Simulation summary

## CaCr2O8Sr (I-4m2, No. 119)
r²SCAN with spin–orbit coupling results
valence-band spin-splitting energy: 0.00 meV
conduction-band spin splitting: 0.00 meV

## K2LiAgSe2 (Ibam)
r²SCAN with spin–orbit coupling results
valence-band spin-splitting energy: 0.00 meV
linear-in-k valence-band spin-splitting parameter: 0.00 eV Å
conduction-band spin splitting: 0.00 meV
k-linear conduction-band spin-splitting coefficient: 0.00 eV Å